Calculated properties

Crystal; Space group; Theory; Result
NpPo; R-3m; r²SCAN+rVV10; "ε1 at 633 nm 1.2; optical dielectric constant (imaginary part, 633 nm) 7.4"
tetragonal LaIrPtSi2; P4/nmm, tetragonal; hybrid DFT (HSE06); theoretical Eg 0.00 eV